Computed values

LaAgZn2 in Pnma
functional: HISS
calculated E_g: 0.00 eV

Pd2Te3 in R-3m, neutral Pd on the Te site (Pd_Te) (3-fold site), 35-atom cell
functional: DFT-PBEsol
density of electronic states g(E) within roughly 0.4 eV on either side of the Fermi level: 0.530 states/eV per atom

MgAgLa4HgSn in Pmmm
functional: OFR2
remark: doubtful: the cell and its end members may not have kept one structure
energy relative to the composition-weighted average of Mg2La4HgSn and Ag2La4HgSn in their Pmmm forms: 17.88 meV/atom

Rh4CuAl3 in R-3m
functional: DFT (r2SCAN)
unit-cell parameter a: 4.194 Å
unit cell dimension c: 20.58 Å

Y6Au5Sn (010) surface in Cmmm, 7.6 Å film
functional: HISS
calculated E_g: 0.00 eV

Mn2FeCo5B4 in Cm
functional: DFT-PBEsol
density of electronic states g(E) within roughly 0.4 eV on either side of the Fermi level: 0.908 states/eV per atom
spin polarization P close to the Fermi level: -16.26 %
largest on-site spin moment: 2.015 μ_B

Ru3Rh2CoAl6 in C2/m, Ag on the Ru site (Ag_Ru) (site 1 of 2), 1 in 6
functional: DFT (r2SCAN)
unit-cell parameter a: 7.270 Å
lattice parameter b: 12.60 Å
unit cell dimension c: 4.200 Å
average distance from the impurity site to the 8 nearest atoms: 2.674 Å
change in average atomic volume: 1.363 %

MgZr3Pt2PdAl2 in Amm2
functional: r2SCAN+SOC
enthalpy of formation: -0.93 eV atom⁻¹

Cu2HgSnSTe3 in Cm, In on the Hg site (In_Hg), 1 in 4
functional: SG4
remark: doubtful: it includes the strain energy of another functional's geometry
substitutional energy: -0.04 eV

Ge2ZnO2Br2 in P-1
functional: rev-vdW-DF2
remark: doubtful
harmonic average of the effective mass of holes over crystal directions: 1.214 m0

Pd2Au2Cu (110) surface in C2/m, 14.1 Å film
functional: hybrid DFT (HSE06)
electron work function: 4.88 eV

La5Ga2Sn in I4/mcm, neutral La on the Ga site (La_Ga), 32-atom cell
functional: DFT (r2SCAN)
mean outward NN displacement Δr around the defect: -0.140 Å
max. displacement of host atoms: 0.318 Å